{"formula": "reactant complex of the gas-phase reaction Al(CH3CH(CH3)O)(CH3)2 + Si(OCH3)(OSiH3)3 → Al(OSi(OSiH3)3)(CH3)2 + CH3CH(CH3)OCH3", "case": "singlet; second reactant: a molecular model of a methoxy group; surface modeled: silica", "xc": "ωB97X-D3(BJ)", "molar entropy at 298 K and 1 bar referenced to the isolated reactants [J/(mol K)]": -262.9, "Hirshfeld charge of the first reactant fragment [e]": -0.18}
{"formula": "initial adduct of Al(CH3)3 with Si(OOH)(OSiH3)3 in their gas-phase reaction to form Al(OOSi(OSiH3)3)(CH3)2 and CH4", "case": "singlet; second reactant: a molecular model of a hydroperoxide; surface modeled: silica", "xc": "ωB97X-D3(BJ)", "molar entropy at 298 K and 1 bar referenced to the isolated reactants [J/(mol K)]": -200.9, "bond length d_Al–O of the additional bond between the two reacting species [angstrom]": 2.03, "Al–O Mayer BO (additional inter-reactant bond)": 0.38, "Hirshfeld charge of the first reactant fragment [e]": -0.19}
{"formula": "reactant complex of the gas-phase reaction CH3C(O)OH + Si(OH)(OSiH3)3 → H2O + Si(OSiH3)3(OC(O)(CH3))", "case": "singlet; second reactant: a molecular model of a lone silanol; surface modeled: silica", "xc": "ωB97X-D3(BJ)", "molar entropy at 298 K and 1 bar referenced to the isolated reactants [J/(mol K)]": -178.5, "Hirshfeld charge of the first reactant fragment [e]": 0.05}
{"formula": "reactant complex of the gas-phase reaction Ru(cyclo[CHCHCHCHN])(EtCp) + Si(OH)(NH2)3 → Ru(cyclo[CHCHCHCHN])(OSi(NH2)3) + EtCpH", "case": "singlet; second reactant: a molecular model of a silanol on nitride; surface modeled: silicon nitride; EtCpH: 1-ethylcyclopentadiene", "xc": "ωB97X-D3(BJ)", "molar entropy at 298 K and 1 bar referenced to the isolated reactants [J/(mol K)]": -180.9, "Hirshfeld charge of the first reactant fragment [e]": 0.08}
{"formula": "pre-reactive complex for the protonolysis reaction HfCl4 + N2H4 → Hf(NH2NH)Cl3 + HCl in the gas phase", "case": "singlet spin state", "xc": "ωB97X-D3(BJ)", "molar entropy at 298 K and 1 bar referenced to the isolated reactants [J/(mol K)]": -162.8, "Hirshfeld charge of the first reactant fragment [e]": -0.42}
{"formula": "intermediate in the gas-phase formation of ScBr2Cl and Al(CH3)2Br from ScBr3 and Al(CH3)2Cl via ligand exchange", "case": "total spin 0, having both the existing and the new bonds", "xc": "ωB97X-D3(BJ)", "molar entropy at 298 K and 1 bar referenced to the isolated reactants [J/(mol K)]": -172.6, "Hirshfeld charge of the first reactant fragment [e]": -0.04}
{"formula": "pre-reactive complex for the silylation reaction CuI + SiH4 → Cu(SiH3) + HI in the gas phase", "case": "singlet spin state", "xc": "ωB97X-D3(BJ)", "molar entropy at 298 K and 1 bar referenced to the isolated reactants [J/(mol K)]": -107.2, "bond length d_Cu–H of the additional bond between the two reacting species [angstrom]": 1.63, "Cu–H Mayer BO (additional inter-reactant bond)": 0.36, "Hirshfeld charge of the first reactant fragment [e]": -0.11}
{"formula": "pre-reactive complex of the abstraction Al(CH3)2Cl + H → Al(CH2)(CH3)Cl + H2 in the gas phase", "case": "spin multiplicity 2", "xc": "ωB97X-D3(BJ)", "molar entropy at 298 K and 1 bar referenced to the isolated reactants [J/(mol K)]": -81.3, "bond length d_Al–H of the additional bond between the two reacting species [angstrom]": 1.59, "Al–H Mayer BO (additional inter-reactant bond)": 0.94, "Hirshfeld charge of the first reactant fragment [e]": 0.17, "net spin population on the first reactant fragment": 0.97}
{"formula": "intermediate in the gas-phase formation of GaHF2 and BH2F from GaF3 and BH3 via ligand exchange", "case": "total spin 0, having both the existing and the new bonds", "xc": "ωB97X-D3(BJ)", "molar entropy at 298 K and 1 bar referenced to the isolated reactants [J/(mol K)]": -134.6, "bond length d_Ga–B of the additional bond between the two reacting species [angstrom]": 2.33, "Ga–B Mayer BO (additional inter-reactant bond)": 0.22, "Hirshfeld charge of the first reactant fragment [e]": 0.05}
{"formula": "pre-reaction complex of the gas-phase insertion SiH(CH3)3 + SiH2 → CH3SiH2SiH(CH3)CH3", "case": "singlet spin state", "xc": "ωB97X-D3(BJ)", "molar entropy at 298 K and 1 bar referenced to the isolated reactants [J/(mol K)]": -133.1, "bond length d_H–Si of the additional bond between the two reacting species [angstrom]": 1.65, "H–Si Mayer BO (additional inter-reactant bond)": 0.43, "Hirshfeld charge of the first reactant fragment [e]": 0.18}
{"formula": "intermediate in the gas-phase formation of ScHBr2 and Al(CH3)2Br from ScBr3 and AlH(CH3)2 via ligand exchange", "case": "total spin 0, having both the existing and the new bonds", "xc": "ωB97X-D3(BJ)", "molar entropy at 298 K and 1 bar referenced to the isolated reactants [J/(mol K)]": -164.6, "bond length d_Sc–Al of the additional bond between the two reacting species [angstrom]": 3.05, "Sc–Al Mayer BO (additional inter-reactant bond)": 0.20, "Hirshfeld charge of the first reactant fragment [e]": 0.00}
{"formula": "reactant complex of the gas-phase oxygen transfer Ru(C6H6) + N2O → RuO(C6H6) + N2", "case": "triplet state", "xc": "ωB97X-D3(BJ) (ωB97X-V for some structures)", "molar entropy at 298 K and 1 bar referenced to the isolated reactants [J/(mol K)]": -138.7}
{"formula": "the reactant complex of the gas-phase ligand exchange Pt(acac)2 + Zn(C2H5)2 → Pt(C2H5)(acac) + Zn(C2H5)(acac)", "case": "singlet; acac: acetylacetonate", "xc": "ωB97X-D3(BJ)", "molar entropy at 298 K and 1 bar referenced to the isolated reactants [J/(mol K)]": -168.4, "Hirshfeld charge of the first reactant fragment [e]": 0.25}
{"formula": "entrance-channel complex of the gas-phase WOF4 + AlH(CH3)2 → WH(O)F3 + Al(CH3)2F exchange reaction", "case": "singlet spin state", "xc": "ωB97X-D3(BJ)", "molar entropy at 298 K and 1 bar referenced to the isolated reactants [J/(mol K)]": -172.6, "bond length d_W–Al of the additional bond between the two reacting species [angstrom]": 2.85, "W–Al Mayer BO (additional inter-reactant bond)": 0.20, "bond length d_O–Al of the additional bond between the two reacting species [angstrom]": 1.86, "O–Al Mayer BO (additional inter-reactant bond)": 0.60, "Hirshfeld charge of the first reactant fragment [e]": -0.11}
{"formula": "the reactant complex of the gas-phase insertion NbCl5 + SiCl2 → Nb(SiCl3)Cl4", "case": "singlet", "xc": "ωB97X-D3(BJ)", "molar entropy at 298 K and 1 bar referenced to the isolated reactants [J/(mol K)]": -165.4, "bond length d_Nb–Cl of the additional bond between the two reacting species [angstrom]": 2.54, "Nb–Cl Mayer BO (additional inter-reactant bond)": 0.61, "Hirshfeld charge of the first reactant fragment [e]": 0.07}
{"formula": "an intermediate of the gas-phase ligand exchange SiF4 + AlH(CH3)2 → SiHF3 + Al(CH3)2F", "case": "singlet, with both the old and the new bonds", "xc": "ωB97X-D3(BJ)", "molar entropy at 298 K and 1 bar referenced to the isolated reactants [J/(mol K)]": -155.9, "bond length d_Si–Al of the additional bond between the two reacting species [angstrom]": 2.72, "Si–Al Mayer BO (additional inter-reactant bond)": 0.17, "Hirshfeld charge of the first reactant fragment [e]": -0.14}
{"formula": "pre-reactive complex for the silylation reaction MoCl4 + SiHCl3 → Mo(SiCl3)Cl3 + HCl in the gas phase", "case": "triplet state", "xc": "ωB97X-D3(BJ)", "molar entropy at 298 K and 1 bar referenced to the isolated reactants [J/(mol K)]": -149.6, "bond length d_Mo–Cl of the additional bond between the two reacting species [angstrom]": 2.74, "Mo–Cl Mayer BO (additional inter-reactant bond)": 0.31, "Hirshfeld charge of the first reactant fragment [e]": -0.12, "net spin population on the first reactant fragment": 1.98}
{"formula": "product complex of the gas-phase protolysis Ir(EtCp)(cod) + HI → Ir(cod)I + EtCpH", "case": "singlet; EtCpH: 1-ethylcyclopentadiene, cod: 1,5-cyclooctadiene", "xc": "ωB97X-D3(BJ)", "molar entropy at 298 K and 1 bar referenced to the isolated reactants [J/(mol K)]": -163.8, "Hirshfeld charge of the first reactant fragment [e]": 0.21}
{"formula": "the product complex of the gas-phase ligand exchange RhCl(CO)2 + Al(N(CH3)2)3 → Rh(N(CH3)2)(CO)2 + Al(N(CH3)2)2Cl", "case": "singlet", "xc": "ωB97X-D3(BJ)", "molar entropy at 298 K and 1 bar referenced to the isolated reactants [J/(mol K)]": -215.4, "bond length d_Rh–N of the additional bond between the two reacting species [angstrom]": 2.13, "Rh–N Mayer BO (additional inter-reactant bond)": 0.39, "Hirshfeld charge of the first reactant fragment [e]": -0.05}
{"formula": "pre-reactive complex for the silylation reaction NiCl2 + Si2H6 → Ni(SiH3)Cl + SiH3Cl in the gas phase", "case": "triplet state", "xc": "ωB97X-D3(BJ)", "molar entropy at 298 K and 1 bar referenced to the isolated reactants [J/(mol K)]": -143.6, "bond length d_Ni–H of the additional bond between the two reacting species [angstrom]": 1.84, "Ni–H Mayer BO (additional inter-reactant bond)": 0.25, "bond length d_Ni–Si of the additional bond between the two reacting species [angstrom]": 2.69, "Ni–Si Mayer BO (additional inter-reactant bond)": 0.25, "Hirshfeld charge of the first reactant fragment [e]": -0.26}
{"formula": "entrance-channel complex of the gas-phase SnCl2 + AlH3 → SnHCl + AlH2Cl exchange reaction", "case": "singlet spin state", "xc": "ωB97X-D3(BJ)", "molar entropy at 298 K and 1 bar referenced to the isolated reactants [J/(mol K)]": -132.4, "bond length d_Sn–Al of the additional bond between the two reacting species [angstrom]": 2.73, "Sn–Al Mayer BO (additional inter-reactant bond)": 0.52, "Hirshfeld charge of the first reactant fragment [e]": 0.00}
{"formula": "reactant complex of the gas-phase reaction Ru(C2H5)Cp(CO) + Si(NH2)4 → RuH(NHSi(NH2)3)(C2H5)Cp(CO)", "case": "singlet; second reactant: a molecular model of an amino group; surface modeled: silicon nitride", "xc": "ωB97X-D3(BJ)", "molar entropy at 298 K and 1 bar referenced to the isolated reactants [J/(mol K)]": -173.8, "Hirshfeld charge of the first reactant fragment [e]": -0.17}
{"formula": "reactant complex of the gas-phase abstraction Al(N(CH3)2)3 + OH → Al(CH3NCH2)(N(CH3)2)2 + H2O", "case": "spin multiplicity 2", "xc": "ωB97X-D3(BJ)", "molar entropy at 298 K and 1 bar referenced to the isolated reactants [J/(mol K)]": -132.5, "bond length d_Al–O of the additional bond between the two reacting species [angstrom]": 1.73, "Al–O Mayer BO (additional inter-reactant bond)": 1.16, "Hirshfeld charge of the first reactant fragment [e]": 0.28, "net spin population on the first reactant fragment": 1.00}
{"formula": "an intermediate of the gas-phase ligand exchange TaF5 + Al(CH3)3 → Ta(CH3)F4 + Al(CH3)2F", "case": "singlet, with both the old and the new bonds", "xc": "ωB97X-D3(BJ)", "molar entropy at 298 K and 1 bar referenced to the isolated reactants [J/(mol K)]": -175.8, "Hirshfeld charge of the first reactant fragment [e]": -0.10}
{"formula": "product complex of the gas-phase silylation Co(tmeda)Cl2 + SiH4 → Co(tmeda)(SiH3)Cl + HCl", "case": "quartet; tmeda: tetramethylethylenediamine", "xc": "ωB97X-D3(BJ)", "molar entropy at 298 K and 1 bar referenced to the isolated reactants [J/(mol K)]": -119.9, "Hirshfeld charge of the first reactant fragment [e]": 0.19, "net spin population on the first reactant fragment": 2.88}
{"formula": "entrance-channel complex of the gas-phase AlH(CH3)2 + AlI3 → Al(CH3)2I + AlHI2 exchange reaction", "case": "singlet spin state", "xc": "ωB97X-D3(BJ)", "molar entropy at 298 K and 1 bar referenced to the isolated reactants [J/(mol K)]": -183.7, "additional inter-reactant Al–Al bond distance [angstrom]": 2.82, "Mayer BO of the additional intermolecular Al-Al bond between the reactants": 0.16, "bond length d_C–Al of the additional bond between the two reacting species [angstrom]": 2.06, "C–Al Mayer BO (additional inter-reactant bond)": 0.76, "Hirshfeld charge of the first reactant fragment [e]": 0.04}
{"formula": "the product complex of the gas-phase ligand exchange Al(CH3)2Cl + AlH3 → AlH(CH3)Cl + AlH2(CH3)", "case": "singlet", "xc": "ωB97X-D3(BJ)", "molar entropy at 298 K and 1 bar referenced to the isolated reactants [J/(mol K)]": -154.7, "additional inter-reactant Al–Al bond distance [angstrom]": 2.58, "Mayer BO of the additional intermolecular Al-Al bond between the reactants": 0.34, "bond length d_Al–H of the additional bond between the two reacting species [angstrom]": 1.72, "Al–H Mayer BO (additional inter-reactant bond)": 0.48, "Hirshfeld charge of the first reactant fragment [e]": -0.07}
{"formula": "the product complex of the gas-phase ligand exchange VOCl3 + Zn(C2H5)2 → VO(C2H5)Cl2 + Zn(C2H5)Cl", "case": "singlet", "xc": "ωB97X-D3(BJ)", "molar entropy at 298 K and 1 bar referenced to the isolated reactants [J/(mol K)]": -162.1, "Hirshfeld charge of the first reactant fragment [e]": -0.33}
{"formula": "pre-reactive complex for the protonolysis reaction HfCl4 + HCOOH → Hf(HCOO)Cl3 + HCl in the gas phase", "case": "singlet spin state", "xc": "ωB97X-D3(BJ)", "molar entropy at 298 K and 1 bar referenced to the isolated reactants [J/(mol K)]": -152.5, "Hirshfeld charge of the first reactant fragment [e]": -0.19}
{"formula": "pre-reaction complex of the gas-phase insertion ZnCl2 + SiCl2 → Zn(SiCl3)Cl", "case": "singlet spin state", "xc": "ωB97X-D3(BJ)", "molar entropy at 298 K and 1 bar referenced to the isolated reactants [J/(mol K)]": -156.8, "bond length d_Zn–Cl of the additional bond between the two reacting species [angstrom]": 2.42, "Zn–Cl Mayer BO (additional inter-reactant bond)": 0.44, "Hirshfeld charge of the first reactant fragment [e]": 0.01}
{"formula": "product complex of the gas-phase reaction HfCpCl3 + SiH(OSiH3)3 → Hf(Si(OSiH3)3)Cl3 + CpH", "case": "singlet; second reactant: a molecular model of a hydride; surface modeled: silica", "xc": "ωB97X-D3(BJ)", "molar entropy at 298 K and 1 bar referenced to the isolated reactants [J/(mol K)]": -182.1, "bond length d_Hf–O of the additional bond between the two reacting species [angstrom]": 2.23, "Hf–O Mayer BO (additional inter-reactant bond)": 0.38, "Hirshfeld charge of the first reactant fragment [e]": 0.08}
{"formula": "the reactant complex of the gas-phase ligand exchange AlF3 + Al(CH3)3 → Al(CH3)F2 + Al(CH3)2F", "case": "singlet", "xc": "ωB97X-D3(BJ)", "molar entropy at 298 K and 1 bar referenced to the isolated reactants [J/(mol K)]": -137.2, "Hirshfeld charge of the first reactant fragment [e]": -0.34}